Hf<sub>3</sub>FePt<sub>12</sub> (P4/mmm), Ta<sub>Hf</sub> (site 1 of 2), 1/6 substitution by r²SCAN -> lattice constant a 3.979 Å, lattice constant c 15.87 Å, mean distance from the doped site to its 12 nearest neighbours 2.797 Å, change in volume per atom -0.266 %
Zr<sub>2</sub>IrP (P2<sub>1</sub>/m), (010)-oriented surface, slab thickness = 5.7 Å by LDA -> work function 3.5 eV
CaZrIr<sub>2</sub> (P4/mmm), (110)-oriented surface, slab thickness = 9.1 Å by HSE06 (remark: doubtful) -> density of states within about 0.2 eV of the Fermi level 0.586 states/eV per atom
HfFeGe (I4/mmm), (001)-oriented surface, slab thickness = 13.1 Å by BEEF-vdW -> work function 3.6 eV